r²SCAN ΔSCF on r²SCAN+rVV10 geometries run on clean GaAs(110) surface, surface As atom (bonded to 3 Ga, and to Si of the adsorbate; 0.4 Å below the adsorbate-free surface's top heavy atom) beside reacted SiH2Cl2 (split into ClH2Si (on As) and Cl (on Ga)), surface coverage 0.74 nm⁻² (remark: its lab check passed, but had no case like this; its calibration, in a metal, may not carry over; other products may be lower) finished: core-level As 3d5/2 binding energy (from the vacuum level of the adsorbate-free surface, calibrated to one measured line) = 46.22 eV